First-principles data

[DD-RSH-CAM] hexagonal CdS, nitrogen replacing sulfur (remark: this charge state isn't settled): distance between N and its nearest neighbor S in the +3 charge state = 1.57 Å, off-center distance of the N dopant, charge state +3 = 2.50 Å, distance between N and its nearest neighbor S in the +2 charge state = 1.65 Å, off-center distance of the N dopant, charge state +2 = 1.39 Å, distance between N and its nearest neighbor Cd in the 0 charge state = 2.22 Å, off-center distance of the N dopant, charge state 0 = 0.12 Å
[r2SCAN-D4//PBE0-D3(BJ)] gas-phase reaction Cu4Cl4 → 4 CuCl (remark: not checked against measurements): enthalpy of dissociation at 298 K = 839.2 kJ mol⁻¹
[rev-vdW-DF2] CH3CH2CH2CH3 adspecies on the Si termination of NbSi2(10-12) (remark: this method missed its lab check): adsorbate binding energy (negative = attractive) = -0.40 eV, E_form using CH4 gas and H2 gas as references = 1.56 eV
[rev-vdW-DF2] Ru(tmm) adsorbed on Ru(0001), tmm: trimethylenemethane: net charge of the adsorbed species by Bader analysis = -0.48 e, adsorption-induced work function shift Δφ for a surface area of 1.02 nm² per adsorbate = -0.94 eV, largest harmonic frequency of the adsorbed species = 2999 1/cm
[r2SCAN with semicore states] amorphous In-Ga-Zn oxide (In:Ga:Zn = 10:1:1), O atom (bonded to 4 In at 2.09 to 2.26 Å), defect-free, quenched sample 1 (remark: such values missed their lab check; a learned potential made the glass): ¹⁷O quadrupole coupling C_Q (eQV_zz/h) = -2.04 MHz
[rev-vdW-DF2] loss of one H atom from adsorbed CH3CH2CH to the N/Ti-terminated TiN(100) surface, leaving CH3CH2C* and H* (remark: this method missed its lab check): transition-state energy relative to the adsorbed reactant = 0.97 eV
[r2SCAN ΔSCF on r2SCAN+rVV10 geometries] fluorinated monoclinic HfO2(-111) surface (18.3 F/nm²), O atom (bonded to C, and to Hf of the surface; accepting an H bond from O) of intact adsorbed hexafluoroacetylacetone (enol), coverage 0.76 per nm² (remark: not checked against measurements; the surface is metastable, as it has a lower form; a bond of the surface opens): core-level O 1s binding-energy shift (relative to O bonded to C in gaseous Hhfac) = 0.19 eV, initial-state part of the O 1s shift (relative to O bonded to C in gaseous Hhfac) = 1.41 eV, final-state (screening) part of the O 1s shift (relative to O bonded to C in gaseous Hhfac) = -1.22 eV
[r2SCAN+rVV10] SiH2(NEt2)2 adsorbed on a free monolayer of MoS2, coverage 0.72 per nm², intact: distortion energy of the surface on adsorption = 0.00 eV, deformation energy of the adsorbate = 0.07 eV, interaction energy of adsorbate and substrate frozen in their adsorbed geometries = -0.74 eV, dispersion component of the adsorption energy from the nonlocal correlation functional = -0.59 eV